Formula & Symmetry & Case & Theory & Remark & Relative energy vs. Cmmm ordering [meV/atom] \\
\hline
CsRbF$_{4}$ & C2/m, no. 12 & - & r²SCAN & - & -29.31 \\
Sc$_{4}$Te$_{3}$Se & Fm$\bar{3}$m, no. 225 & - & MS-B86bl & doubtful: it includes the strain energy of another functional's geometry & 44.54 \\
Mn$_{2}$IrO$_{4}$ & Imma, no. 74 & Imma order with 62% unlike pairs & BLYP & not the ground state; doubtful: it includes the strain energy of another functional's geometry & 83.51 \\
HfCr$_{2}$N & Cm, no. 8 & - & MS-B86bl & doubtful: it includes the strain energy of another functional's geometry & -1.862 \\
Zr$_{3}$TiSe$_{8}$ & Imm2, no. 44 & - & GFN1-xTB (tight binding) & - & -3.711 \\
MgCd3O4 & Cmmm & Immm order & r²SCAN & - & 0.000 \\
WAlO4 & P-421m & - & PET-MAD-S 1.6 (machine-learned potential) & - & 97.96 \\
CaSnBi$_{2}$O$_{8}$ & Immm, no. 71 & - & r²SCAN & - & 53.56 \\
TaMo$_{6}$Cr & C2/m, no. 12 & C2/m order & r²SCAN+rVV10 & doubtful: it includes the strain energy of another functional's geometry & -10.70 \\
Na$_{2}$PbI$_{4}$ & Imma, no. 74 & Imma order with 62% unlike pairs & SCAN+rVV10 & doubtful: it includes the strain energy of another functional's geometry & 47.99 \\